Computed values

## CsFeO₂ [I4̄2d, no. 122]
r2SCAN+U+rVV10 results
magnetic moment per atom: 0.00 μB/atom

## Re2BeSi3 [P4mm]
r²SCAN results
magnetic moment per atom: 0.00 μB/atom

## CsNa₅Te₃ [P3̄m1, no. 164]
r2SCAN+rVV10 results
magnetic moment per atom: 0.00 μB/atom

## UBN [Cmcm]
r²SCAN results
magnetic moment per atom: 0.00 μB/atom

## YMgH₆ [P4/mmm, no. 123]
r²SCAN results
magnetic moment per atom: 0.00 μB/atom

## potassium pyrovanadate (K₄V₂O₇) [P1̄, no. 2]
r²SCAN results
magnetic moment per atom: 0.00 μB/atom

## AgGdTe2 [P3m1]
r2SCAN+rVV10 results
magnetic moment per atom: 0.00 μB/atom

## lithium chromate (Li₂CrO₄) [Cmcm, no. 63]
r²SCAN results
magnetic moment per atom: 0.00 μB/atom

## Ba₂HgAlSi₂ [P6̄m2, no. 187]
r²SCAN results
magnetic moment per atom: 0.00 μB/atom

## U2As3 [P4/nmm]
PBE results
magnetic moment per atom: 0.00 μB/atom

## RbBe₂AlF₈ [P3̄, no. 147]
r²SCAN results
magnetic moment per atom: 0.00 μB/atom

## CsMnBi [P4/nmm]
r²SCAN results
magnetic moment per atom: 0.00 μB/atom

## CsNaMn₄P₄ [P4/mmm, no. 123]
r²SCAN results
magnetic moment per atom: 0.00 μB/atom

## HfZr₂TaAl₃ [P6̄m2, no. 187]
r²SCAN results
magnetic moment per atom: 0.00 μB/atom

## CeIr₃B [Pm3̄m, no. 221]
PBE results
magnetic moment per atom: 0.03 μB/atom

## WMnB [P-62m]
PBE results
magnetic moment per atom: 0.00 μB/atom

## Na₆Hg₅O₈ [C2/m, no. 12]
r²SCAN results
magnetic moment per atom: 0.00 μB/atom

## LiVAs [P4/nmm, no. 129]
r²SCAN results
magnetic moment per atom: 0.00 μB/atom

## Ba₂CuO₂Br [R3̄m, no. 166]
r2SCAN+rVV10 results
magnetic moment per atom: 0.00 μB/atom

## NbVO₃(OH) [P2₁, no. 4]
r2SCAN+rVV10 results
magnetic moment per atom: 0.00 μB/atom

## Ta₃IrB₆ [Amm2, no. 38]
PBE results
magnetic moment per atom: 0.00 μB/atom

## RbCaPt₄ [Cmmm, no. 65]
r²SCAN results
magnetic moment per atom: 0.00 μB/atom

## Mg₄Ru₇As₆ [Im3̄m, no. 229]
PBE results
magnetic moment per atom: 0.11 μB/atom

## CsCl-type ScPt
r²SCAN results
magnetic moment per atom: 0.00 μB/atom

## LiCa₂FeN₂ [I4̄2m, no. 121]
r²SCAN results
magnetic moment per atom: 0.00 μB/atom

## AcHBr₂ [P6₃/mmc, no. 194]
rev-vdW-DF2 results
magnetic moment per atom: 0.00 μB/atom

## Li₂BaSi₂N₄ [P2/m, no. 10]
HSE06 results
magnetic moment per atom: 0.00 μB/atom

## RbIF₈ [I4mm, no. 107]
r²SCAN results
magnetic moment per atom: 0.00 μB/atom

## PtSnI6 [R3]
vdW-DF2 results
magnetic moment per atom: 0.00 μB/atom

## Cs₂TiSiO₅ [C2/m, no. 12]
r²SCAN results
magnetic moment per atom: 0.00 μB/atom

## Fe₈As [R3̄, no. 148]
r²SCAN results
magnetic moment per atom: 2.33 μB/atom

## V₂ReO₆ [C2/m, no. 12]
r²SCAN results
magnetic moment per atom: 0.56 μB/atom